Q: What does binary-encounter-Bethe (BEB) theory on Hartree-Fock orbitals with an ωB97M-V threshold give for gaseous AlCl(OEt) (name: chloro(ethoxo)aluminium) (remark: not checked against measurements)?
A: The electron-impact ionisation rate coefficient for Maxwellian electrons at kT = 2 eV is 3.7e-16 m³/s, the electron-impact ionisation rate coefficient for Maxwellian electrons at kT = 3 eV is 2.7e-15 m³/s, the electron-impact ionisation rate coefficient for Maxwellian electrons at kT = 5 eV is 1.7e-14 m³/s and the electron-impact ionisation rate coefficient for Maxwellian electrons at kT = 10 eV is 8.7e-14 m³/s.

Task: estimate the binary-encounter-Bethe (BEB) theory on Hartree-Fock orbitals with an ωB97M-V threshold result for gaseous Sn(allyl)Me3 (name: (allyl)trimethyltin) (remark: not checked against measurements).
Answer: electron-impact ionisation rate coefficient for Maxwellian electrons at kT = 2 eV 6.4e-16 m³/s, electron-impact ionisation rate coefficient for Maxwellian electrons at kT = 3 eV 4.6e-15 m³/s, electron-impact ionisation rate coefficient for Maxwellian electrons at kT = 5 eV 2.8e-14 m³/s and electron-impact ionisation rate coefficient for Maxwellian electrons at kT = 10 eV 1.4e-13 m³/s